DFT results

When Be2CdZnSe2S2 (space group C2) is calculated with PBEsol, the theoretical E_g (direct) is 2.283 eV.